SeTaTe₃Zr (space group #156), Te_Ta× center, 24-atom cell | r2SCAN+D3(BJ)-ATM | electronic density of states near the Fermi level (within about 0.4 eV): 0.414 states/eV per atom
iridium platinum nickel silicide (Ir₃PtNi₄Si₈) (space group #6), Vac_Ir× center (next to 4 Ir and 6 Si), 32-atom cell | DFT-LDA | electronic density of states near the Fermi level (within about 0.4 eV): 0.278 states/eV per atom